tetragonal Sn2Co4CuMn (P4/mmm, #123), superlattice period 1 + 1 | DFT (LDA) | magnetic moment: 0.48 μB/atom
HfFeIr2Co2Ga2 (P-4m2) | DFT (PBEsol) | magnetic moment: 0.49 μB/atom